At the r²SCAN+rVV10 level, AlP(100) (F-43m) on Ag<sub>2</sub>O<sub>3</sub>(010) (Fdd2) shows a work of separation of 7.43 J/m², a shortest film–substrate distance of 1.55 Å and an interface dipole barrier of -0.21 eV.
According to r²SCAN+rVV10, AgAlSe<sub>2</sub>(110) (I-42d) on AgInS<sub>2</sub>(110) (I-42d), fit 2 has a work of separation of 1.15 J/m², a shortest cross-interface distance d<sub>min</sub> of 2.26 Å and an interface dipole potential step of 0.03 eV.
According to r²SCAN+rVV10, Ta<sub>2</sub>C(01-11) (P-3m1) on CdZnTe<sub>2</sub>(100) (P-4m2) [zincblende (110)] (remark: this method failed a lab check: work of separation) has a work of separation of 1.38 J/m².
According to r²SCAN+rVV10, F-43m GaN(100) on F-43m SiC(100), fit 2 has a hole barrier from GaN into SiC of -0.24 eV. Experimentally, the interface of SiC with GaN has a valence band offset of 1.02 eV (in size, on 6H-SiC, type-II).